Calculated properties

* missing As atom near the interface of a HfO₂ film on GaAs(110), interface 1, upper (110) surface of GaAs adjoining HfO₂: site 5.0 Å within GaAs, bonded to 4 Ga: HSE (remark: one site in one model; one charge is only metastable; the defect moves or rebonds away from this site; this method missed its lab check; includes rebonding) vertical charge transition level above the GaAs VBM (charge -1 → -2) 1.61 eV, reorganization energy in the final charge state, q = -1 → -2 0.35 eV, vertical charge transition level above the GaAs VBM (charge -2 → -1) 0.33 eV, reorganization energy in the final charge state, q = -2 → -1 0.94 eV, ΔQ = (Σ mi ΔR_i²)^½ between charge states -1 and -2 20.5 amu^½ Å